Computed values

Q: What does r2SCAN give for TiCdInCl₆(112̄0) in No. 149 (6.6 Å film)?
A: The ionization energy is 5.2 eV.